{"formula": "AlTlPAs (11-20)", "sg": "P3m1", "case": "film thickness 8.2 Å", "xc": "DFT-PBE", "ionization energy [eV]": 5.3}